Simulation summary

[r²SCAN] Al3Ga2ZnMg3 in P-62m: mass density = 3.699 g cm⁻³, mean nearest-neighbour distance = 2.663 Å, length of lattice vector a = 6.815 Å, mean distance between the zinc site and the 9 closest atoms = 2.663 Å
[GGA-PBEsol] RbCdBiBr3Cl3 in P1: elastic Debye temperature θ_D = 108.6 K
[r²SCAN] ScGaInAsS3 in Cm (remark: doubtful): low-frequency dielectric constant = 10.4
[PET-OMAD-S (machine-learned potential)] Rh3MgB in P63/mmc: cell volume per atom = 13.0 A^3/atom
[GGA-PBEsol] Cu4ZrTe4 in I-42m (remark: without LO-TO splitting): highest optical phonon frequency at Γ = 253 cm^-1
[PET-OMat-S (machine-learned potential)] CaYCuAl in F-43m (remark: without LO-TO splitting): highest optical phonon frequency at Γ = 241 cm^-1
[r2SCAN+D3(BJ)] SrN3Br in P21/m, on the lattice of SrN3Cl: low-frequency dielectric constant = 7.2
[GGA-PBEsol] ordered Ba0.5Sr0.5Ga2 in P6/mmm: electronic density of states near the Fermi level (within about 0.2 eV) = 0.521 states/eV per atom, direction-averaged ω_p = 3.211 eV, intraband plasma frequency ω_p (E ∥ ab) = 3.765 eV, c-axis unscreened plasma energy = 1.609 eV, product of resistivity and electron mean free path, averaged over directions = 22.44 10⁻¹⁶ Ω m², resistivity–mean free path product in the basal plane = 17.18 10⁻¹⁶ Ω m²
[PBEsol+D3(BJ)] SrLaAgS3 in C2/m: m_e* = 0.45 mₑ
[HSE] Ga2InAuLa in C2: electronic density of states near the Fermi level (within about 0.4 eV) = 0.245 states/eV per atom
[r²SCAN] Li3ScAs2 in P-3m1: cell volume per atom = 16.0 A^3/atom
[r²SCAN] AlGa2In2As5 in I-4m2: transverse elastic wave velocity in the polycrystal = 2.725 km/s, elastic Debye temperature θ_D = 308.6 K
[r2SCAN+rVV10] Ni2CuAgC8N8 in Amm2: cell volume per atom = 15.2 A^3/atom
[HSE] Mg3AuZn2 in P4/mmm (remark: doubtful: the k-mesh, or the interpolation on it, may be too coarse): electronic density of states near the Fermi level (within about 0.2 eV) = 0.213 states/eV per atom
[r²SCAN] Sn2HfSe6 in C2/m: m_e* = 0.62 mₑ
[r²SCAN] Ga2Au2CaSr in P-3m1, +1.5% uniaxial strain along [1-100], other dimensions held: electronic density of states near the Fermi level (within about 0.2 eV) = 0.496 states/eV per atom, ΔE vs. the undeformed cell = 2.065 meV/atom, uniaxial stress (tension positive) = 1.907 GPa
[rVV10] Pt3SSe3Te2 in P3m1: E_f = -0.33 eV per atom
[DFT-LDA] RbCsGeBr4 in I4mm (remark: doubtful): relative permittivity ε_r (electronic contribution, averaged over directions) = 6.089, orientationally averaged refractive index in the long-wavelength limit = 2.468
[GGA-PBEsol] Cu2YLaO4 in P-3m1 (remark: without LO-TO splitting): highest optical phonon frequency at Γ = 717 cm^-1
[r²SCAN] ordered Mg0.5Cd0.5Se in P-4m2, -0.75% biaxial strain in the (100) plane: ΔE vs. the undeformed cell = 0.748 meV/atom, half-trace of the in-plane stress tensor (compression negative) = -0.580 GPa
[GGA-PBEsol] Zn2HgCdTe4 in Cm: m_e* = 0.04 mₑ
[GGA-PBEsol] Cd2HgMgS4 in Pmm2 (remark: without LO-TO splitting): highest optical phonon frequency at Γ = 339 cm^-1
[GGA-PBEsol] YAgO in P4/nmm: softest optical mode frequency at q = 0 (negative if unstable) = 48.30 cm^-1
[rVV10] SrCa2SiCl2 in Immm: electronic density of states near the Fermi level (within about 0.2 eV) = 0.092 states/eV per atom, G_H = 18.14 GPa, Hill Young's modulus E_H = 45.26 GPa, Poisson's ratio ν_H in the Hill approximation = 0.248, v_L (polycrystal) = 4.516 km/s, transverse elastic wave velocity in the polycrystal = 2.615 km/s
[rVV10] ordered Hf0.5Ti0.5S3 in Pm: frequency of the highest optical mode at Γ in the computed cell = 534.1 cm^-1, energy relative to the composition-weighted average of HfS3 and TiS3 in their P21/m forms = 10.11 meV/atom
[GGA-PBEsol] orthorhombic NiGe in Pnma, -3% biaxial strain in the (001) plane: electronic density of states near the Fermi level (within about 0.2 eV) = 0.351 states/eV per atom, half-trace of the in-plane stress tensor (compression negative) = -7.244 GPa
[r²SCAN] Au3AsTe4 in I-42m, +2.25% biaxial strain in the (001) plane: strain perpendicular to the (001) plane = -3.623 %
[DFT-LDA] ordered GaP0.75As0.25 in P3m1: computed bandgap energy = 0.92 eV; vs measured: GaP0.75As0.25 (alloy, F-43m): band gap 2.12 eV (300 K, indirect, single-crystal epitaxial film, optical measurement)
[r²SCAN] AcAg2BS4 in I222, -2.4% uniaxial strain along [100]: distance from Ag to its farthest first-shell neighbor = 2.566 Å, mean ε_trans = 0.906 %
[r²SCAN] TiSiO4 in Cmmm, at 20 GPa: distance from Si to its farthest first-shell neighbor = 1.780 Å, ΔV/V_0 = -6.246 %
[PET-MAD-S 1.6+D3(BJ) (machine-learned potential)] AlHgSI in P3m1 (remark: without LO-TO splitting): highest optical phonon frequency at Γ = 450 cm^-1
[evGW0@r2SCAN] GaTlLi2Te4 in I-4: computed bandgap energy = 2.03 eV